First-principles data

We ran RPBE on Al at the Σ3 STGB (boundary plane (111), tilt axis [1-10]) in bcc Mo (solute coverage of 1.45 nm⁻²) (remark: the same calculation in r2SCAN missed its lab check) and found that its lowest segregation energy E_seg,min with respect to the most stable solute site in bulk Mo (negative if bound) is -0.19 eV. When gaseous Fe(C4H6)(CO)⁺ (quartet, cation of: (butadiene)(carbonyl)iron) is calculated with ωB97X-D3(BJ), the Hirshfeld charge on Fe is 0.37 e, the Hirshfeld charge on the butadiene ligand is 0.44 e, the net Hirshfeld charge on coordinated CO is 0.19 e, the Hirshfeld atomic spin population of iron is 2.95, the Hirshfeld spin population on the butadiene ligand is 0.04 and the Hirshfeld spin on the bound CO is 0.01. When the (v(Ga)–Al(Ga)) defect complex in wurtzite gallium nitride (charge 0, spin 3/2, about Cs symmetry, nucleus: N with 3 Ga at 1.91 to 1.92 Å, 3.49 Å from the atom with the most spin) is calculated with HSE06, the ¹⁴N isotropic hyperfine coupling constant is 12.7 MHz, the ¹⁴N dipolar HFCC A_dip (A∥ = A_iso + 2A_dip) is 10.6 MHz, the ¹⁴N quadrupole coupling constant e²qQ/h is 3.06 MHz, the EFG asymmetry (Vxx − Vyy)/Vzz is 0.06, the Voronoi spin population of the atom is 0.683 electrons and the s-projected spin magnetization within the atom's PAW sphere is 0.022 electrons. When Y on Si's site in α-quartz SiO2 (space group P3221) (charge -1, atom: Si with 4 O at 1.57 to 1.64 Å, 3.3 Å from the defect) is calculated with HSE06 ΔSCF on r2SCAN geometries (remark: such values missed their lab check; the frozen core may make Si's shifts 10 to 20% too large), the Si 2p XPS chemical shift relative to the defect-free host is -1.60 eV. When Cr adatom on free-standing monolayer 2H-MoS2 is calculated with r2SCAN+rVV10 (remark: such values missed their lab check), the charge-state transition level (+1/0) referenced to the VBM is 1.20 eV, the charge-state transition level (+1/0) under the CBM is 0.57 eV and the charge-state transition energy E(+1/0) on the absolute vacuum scale is -4.96 eV. When the isolated neutral As–Pt diatomic system (pair energy minus the sum of the isolated-atom energies, lowest state found) is calculated with scalar-relativistic MP2 (remark: not checked against measurements; lacks spin-orbit coupling, which matters here), the pair potential V(r) at r = 1.1 Å is 127.1 eV, the pair potential V(r) at r = 1.2 Å is 77.83 eV, the pair potential V(r) at r = 1.3 Å is 46.72 eV, the pair potential V(r) at r = 1.4 Å is 27.11 eV, the pair potential V(r) at r = 1.5 Å is 14.68 eV and the pair potential V(r) at r = 1.6 Å is 6.813 eV. When an isolated pair of neutral Si and Pd atoms (lowest electronic state found, positive if the Pd end is positive) is calculated with scalar-relativistic r2SCAN, the dipole moment at a separation of 1.1 Å is -0.88 D, the dipole moment at a separation of 1.2 Å is -0.57 D, the dipole moment at a separation of 1.3 Å is -0.22 D, the dipole moment at a separation of 1.4 Å is -1.03 D, the dipole moment at a separation of 1.5 Å is -0.69 D and the dipole moment at a separation of 1.6 Å is -0.41 D. We ran binary-encounter-Bethe (BEB) theory on Hartree-Fock orbitals with an ωB97M-V threshold on gaseous LaCl2Br (name: bromodichlorolanthanum) (remark: not checked against measurements; Hartree-Fock's electronic state may differ from DFT's) and found that its σ_ion (total, electron impact, 12 eV) is 0.345 Å², its σ_ion (total, electron impact, 15 eV) is 2.84 Å², its σ_ion (total, electron impact, 20 eV) is 6.77 Å², its σ_ion (total, electron impact, 30 eV) is 11.2 Å², its σ_ion (total, electron impact, 50 eV) is 14.6 Å² and its σ_ion (total, electron impact, 70 eV) is 15.0 Å². When lone tantalum atom on a free-standing one-layer 1T-ZrS2 membrane with one missing S atom in the top face is calculated with HSE06+rVV10 on r2SCAN+rVV10 geometries (remark: the same calculation in r2SCAN+rVV10 missed its lab check; a lower state that displaces an atom of the sheet isn't counted), the binding energy at the most stable site, relative to the free atom (positive = bound) is 6.34 eV and the ΔE at the most stable site, relative to an adatom on the defect-free sheet is -0.66 eV. When the gas-phase dissociation Co(CO)2⁺ → Co(CO)⁺ + CO is calculated with ωB97M-V//ωB97X-D3(BJ) (remark: not checked against measurements; unsure, as CCSD(T) disagrees), the energy change on dissociation at 0 K is 1.56 eV. When pseudomorphic Mg on V(100) is calculated with RPBE (remark: the same calculation in r2SCAN+rVV10 missed its lab check on wetting; the slab's magnetism may be an artefact), the wetting energy per atom for monolayer 1 (relative to unstrained bulk metal, negative if wetting is favorable) is -0.44 eV, the per-atom energy of added monolayer 2 with the unstrained bulk metal as zero is 0.09 eV, the per-atom energy of added monolayer 3 with the unstrained bulk metal as zero is 0.05 eV, the Δγ for the first monolayer, bulk-metal reference is -0.77 J/m2, the monolayer binding energy per adatom, relative to atoms in vacuum, for the first ML (> 0 if bound) is 1.77 eV and the burial energy per atom of the first monolayer, below the substrate's top layer is 1.63 eV. When free-standing Al2O3(010) (θ parent phase, C2/m, thickness of 7 cation layers) (11.8 x 2.9 x 5.6 Å reference cell for hkl, uncovered surfaces) is calculated with r2SCAN+rVV10 (remark: not checked against measurements; it may have no barrier to the lower form; only metastable), the mean cation–O bond length for 2-coordinate O at the surface is 1.69 Å, the average q_Bader of surface O bound to 2 cations is -1.62 e, the mean cation–O bond length for 3-coordinate O at the surface is 1.83 Å and the average q_Bader of surface O bound to 3 cations is -1.66 e.